DFT results

| formula | symmetry | functional | result |
|---|---|---|---|
| zinc-blende Si₀.₅Ge₀.₅ | - | DFT-PBEsol | lattice parameter a 5.540 angstrom; theoretical density 3.934 g/cm3; avg. NN distance rNN 2.399 angstrom; avg. distance from Ge to its 4 NNs 2.399 angstrom |
| Bi₃SbTe₆ | Pm, monoclinic | r2SCAN+D3(BJ) | lattice parameter a 7.565 angstrom; b 4.363 angstrom; c lattice constant 10.74 angstrom; theoretical density 7.293 g/cm3; avg. NN distance rNN 3.059 angstrom; lattice angle β of the conventional cell 103.5 degrees |